DFT results

r2SCAN+U+rVV10 predicts that CsFe2AuBr8 (C2/m) has a NN Fe–Br separation of 2.33 angstrom, a NN Au–Br separation of 2.46 angstrom and a NN Cs–Br separation of 3.60 angstrom.
r2SCAN meta-GGA predicts that Zr3RhIrAuZn3 (P-6) has an Im ε_inter at ħω = 0.5 eV of 116, an Im ε_inter at ħω = 0.75 eV of 60, an Im ε_inter at ħω = 1 eV of 33, an Im ε_inter at ħω = 1.25 eV of 20, an Im ε_inter at ħω = 1.5 eV of 17 and an Im ε_inter at ħω = 2 eV of 25.